Computed values

Li2BiIO6 in R-3 by hybrid DFT (HSE06) -> computed band gap 3.2 eV
CaPtTeO6 in P312 by DFT (r2SCAN) -> computed band gap 2.7 eV
Li2MnSiSe4 in Pmn2_1 by hybrid DFT (HSE06) -> computed band gap 3.3 eV
Rb2NpO2Cl4 in C2/m by hybrid DFT (HSE06) -> computed band gap 3.3 eV
Rb4Pa3US12 in Im-3m by hybrid DFT (HSE06) -> computed band gap 1.8 eV
CaMgSnCl6 in P-31c by hybrid DFT (HSE06) -> computed band gap 4.4 eV
Cs2PdBr2F2 in Pmm2 by hybrid DFT (HSE06) -> computed band gap 3.0 eV
CePuH2I4 in P-6m2 by r²SCAN+rVV10 -> computed band gap 0.3 eV
MgScNpO6 in P-31c by hybrid DFT (HSE06) -> computed band gap 2.9 eV
Pm5SmN6 in C2/m by hybrid DFT (HSE06) (remark: 4f levels left out) -> computed band gap 0.6 eV
C16H16F3NO4 in P-1 by hybrid DFT (HSE06) -> computed band gap 3.6 eV
Sr2Zn in Pnma by DFT (r2SCAN) -> computed band gap 0.0 eV
Y4TeSeS2 in P2/m by DFT (r2SCAN) -> computed band gap 0.0 eV
high-temperature Ba3Y(BO3)3 by hybrid DFT (HSE06) -> computed band gap 6.5 eV
HgCdTe2 in R3m by GW (G0W0 from HSE06) -> computed band gap 0.8 eV
Ga2BiSb in P-4m2 by hybrid DFT (HSE06) -> computed band gap 0.0 eV
Cs2PbI3Cl in Immm by hybrid DFT (HSE06) -> computed band gap 2.5 eV
C13H15N3O3 in Cc by hybrid DFT (HSE06) -> computed band gap 4.3 eV
CsKPtS2 in Imm2 by r²SCAN+rVV10 -> computed band gap 1.5 eV
FrGdCuS3 in Cmcm by hybrid DFT (HSE06) -> computed band gap 0.6 eV
Au3Bi in R-3m by hybrid DFT (HSE06) -> computed band gap 0.0 eV
C14H20CoN10O8 in P-1 by hybrid DFT (HSE06) -> computed band gap 4.5 eV
Cs3Pb2Cl9 in P-3m1 by r²SCAN+rVV10 -> computed band gap 0.0 eV
BaLa2CoO5 in Immm by hybrid DFT (HSE06) -> computed band gap 3.0 eV